Computed values

* Zn3NiZr (P21/m): LDA near-Fermi-level density of states (DOS, window half-width ≈ 0.2 eV) 0.587 states/eV per atom
* InAu4Sc2Mg (R-3m), (11-20) surface plane, film 4.7 angstroms in thickness: r2SCAN near-Fermi-level density of states (DOS, window half-width ≈ 0.2 eV) 0.615 states/eV per atom
* Tl3Yb, thin film exposing the (111) face, ca. 8 Å thick: MVS (remark: doubtful) near-Fermi-level density of states (DOS, window half-width ≈ 0.2 eV) 0.582 states/eV per atom
* L12 Co3Ta, (311) surface plane, film 5.4 angstroms in thickness: r2SCAN near-Fermi-level density of states (DOS, window half-width ≈ 0.2 eV) 0.857 states/eV per atom, near-E_F spin polarization -58.29 %, maximum local spin moment 1.674 μ_B
* Y5SiSe4 (I4/m): MS1 near-Fermi-level density of states (DOS, window half-width ≈ 0.2 eV) 0.398 states/eV per atom
* Al2AuTi3 (Cmmm): r2SCAN+D3(BJ)+SOC near-Fermi-level density of states (DOS, window half-width ≈ 0.2 eV) 0.930 states/eV per atom
* Zn3Ca2 (Immm), (100) surface plane, film 8.8 angstroms in thickness: HSEsol near-Fermi-level density of states (DOS, window half-width ≈ 0.2 eV) 0.504 states/eV per atom
* NiCoFe3, thin film exposing the (11-20) face, t ≈ 7 Å, outermost Fe atoms replaced with Mn: HSE06 near-Fermi-level density of states (DOS, window half-width ≈ 0.2 eV) 0.253 states/eV per atom, near-E_F spin polarization -8.65 %, maximum local spin moment 4.178 μ_B
* SrAg2Zn (R-3m), (11-20) surface, 6.8 Å film: BEEF-vdW near-Fermi-level density of states (DOS, window half-width ≈ 0.2 eV) 0.463 states/eV per atom
* IrRu (P-3m1), (10-10) surface plane, film 9.4 angstroms in thickness: optB88-vdW near-Fermi-level density of states (DOS, window half-width ≈ 0.2 eV) 1.367 states/eV per atom
* SnPd7Ge2 (I4/mmm), (100) surface plane, film 6.0 angstroms in thickness: HSE06 near-Fermi-level density of states (DOS, window half-width ≈ 0.2 eV) 0.264 states/eV per atom
* LaRhGe2 (Cmcm), (001) surface, 8.7 Å film: HISS near-Fermi-level density of states (DOS, window half-width ≈ 0.2 eV) 0.419 states/eV per atom
* Au4VHf (P4/mmm): r2SCAN near-Fermi-level density of states (DOS, window half-width ≈ 0.2 eV) 0.466 states/eV per atom, near-E_F spin polarization 34.75 %, Voigt–Reuss–Hill shear modulus 52.26 GPa, modulus of elasticity (Hill average) 140.8 GPa, elastic constant C11 180.4 GPa, elastic constant C12 152.3 GPa
* AlPtFeHf (F-43m): LDA near-Fermi-level density of states (DOS, window half-width ≈ 0.2 eV) 0.422 states/eV per atom, Fermi-surface average of v_F 3.880 10⁵ m/s, near-E_F spin polarization 64.70 %, maximum local spin moment 0.951 μ_B
* CuRh5Y6 (Cmmm), (010) surface plane, film 14.3 angstroms in thickness: HSE06 near-Fermi-level density of states (DOS, window half-width ≈ 0.2 eV) 0.520 states/eV per atom
* ZnRu2Cr (P4/mmm), (110) surface plane, film 4.1 angstroms in thickness: PBEsol near-Fermi-level density of states (DOS, window half-width ≈ 0.2 eV) 0.962 states/eV per atom